DFT results

r2SCAN + spin-orbit coupling gives orthorhombic CsLaMnS3 (Cmcm) a MAE per unit volume of 0.0010 MJ/m³ and an E_MCA of 0.0011 meV per magnetic atom. r2SCAN + spin-orbit coupling gives triclinic Fe4CoNi7 (P-1) a μ_orb of Co (spins ∥ [0.43 1 0.37]) of 0.078 μ_B and a μ_orb of Co (spins ∥ [1 −0.10 −0.38]) of 0.074 μ_B.